crystal, space group, method, total-energy difference E − E_Cm [meV/atom]
CuZr, Pm-3m, MACE-MPA-0 (machine-learned potential), 29.17